| crystal | space group | case | functional | remark | result | lab value |
|---|---|---|---|---|---|---|
| MoSeTe | P-3m1, #164 | 2D sheet, 3-layer slab | PBE+SOC | doubtful | ionization potential (IP) 4.2 eV | - |
| zinc-blende GaSb | F-43m, #216 | - | PBEsol | - | a-axis length 6.112 angstrom; density ρ 5.570 g/cm³; average nearest-neighbour interatomic distance 2.647 angstrom; minimum distance between any two atoms 2.647 angstrom | a = 6.12 Å (zincblende, 293 K), density 5.62 g/cm³ (zincblende) |
| GaSe | - | Ge-on-Ga substitution in a sheet, substitution level 1/18 | PBE | doubtful: the moment doesn't fit the electron count, so bands are partly filled on this k-mesh | total spin moment per cell 0.500 μB; largest single-site spin moment (m_max) 0.050 μB | - |
| Ni3Bi4 | C2/m | - | PBE | - | mean atomic volume 22 Å³ per atom | - |